[r2SCAN-D4//ωB97X-D3(BJ)] dissociative electron attachment to gas-phase MnO2Cl yielding MnO2⁻ + Cl (remark: not checked against measurements; a ground state's spin is unsure): thermodynamic threshold energy at 0 K = 1.39 eV
[r2SCAN+rVV10] rutile-type TiO2 with 2 substitutional Al on the Ti sublattice and 1 vacancy on the O sublattice per 24-formula-unit cell, lowest arrangement found, stress-free, space group Amm2, the ideal rutile cell's axes a ≤ b (remark: not checked against measurements; functionals disagree on whether it's polar; undoped rutile TiO2 comes out much too soft; includes local shifts around the defects): average polar displacement of Ti along a = 0.012 Å, mean Ti polar displacement ⟨u_b⟩ = 0.012 Å, polar displacement parallel to c averaged over titanium sites = 0.000 Å
[r2SCAN+rVV10] amorphous Si40C44H60 (SiC:H, [H] = 42 at.%), reaction Si-H + NH3 → Si-NH2 + H2 of one molecule with one Si-H bond, at one 1.5 Å bond picked for a low product, with the attacked Si bonded to 1 H and 3 C, and the leaving H to 1 Si, before the molecule comes (remark: the glass is a bond-switching model): partial charge of the attacked silicon from Bader analysis = 2.71 e, leaving H Bader charge = -0.66 e
[HISS] H at an interstitial site in amorphous In-Ga-Zn oxide (In:Ga:Zn = 5:1:6 at. ratio), N = 162 atoms, sample 2, E_F − E_CBM = 0, with respect to ½H2 (remark: a learned potential made the glass; not checked against measurements): formation energy at the most stable site in charge state +1 = -0.76 eV, formation energy at the most stable site in charge state -1 (hydride only at charge -1) = 0.34 eV
[r2SCAN+rVV10] clean W(110), reaction OctSH → C8H17S* + H* (by C-H scission; OctSH = 1-octanethiol), slab cell with a surface area of 1.48 nm² (remark: crowded by its periodic images): d_TS(C–H) of the bond cleaved in the reaction = 1.54 Å, minimum possible magnitude of the transition state's imaginary frequency = 1138 1/cm
[DFT-r2SCAN] wurtzite AlN with Mg on 16.7% of the cation sites and Si on 16.7% of the cation sites, (0001) film at +3% biaxial strain, one quasi-random Al32Mg8Si8N48 cell, single domain (remark: the same calculation in r2SCAN+rVV10 missed its lab check): substrate-clamped piezoelectric constant d33,f in the out-of-plane direction = 7.61 pm/V
[r2SCAN on r2SCAN+rVV10 geometries] Si42C10O64 model of amorphous silicon oxycarbide containing 9 at.% carbon and no hydrogen, reaction Si-O + HF → Si-F + H-O of one molecule with one Si-O bond, site selected as typical, Si–O distance 1.6 Å, first shell of 3 O and 1 C for the attacked Si and 2 Si for the leaving O, Si–O–Si = 131° (remark: barely checked against measurements; the glass is a bond-switching model; probably about 0.2 eV too low, to judge by coupled cluster on molecules; the attacked bond doesn't fully break; a higher saddle may lie on the way): E_TS (vs. free gas + empty glass) = 1.25 eV, activation barrier ΔE‡ referenced to the molecule's most stable precursor state at the bond = 1.54 eV
[rev-vdW-DF2] CH3CH2C(O)CCCHCHC* → CH3CH2C(C)O* + CCHCHC* on Mo(321) (remark: this method missed its lab check): barrier height from the adsorbed reactant to the transition state = 0.89 eV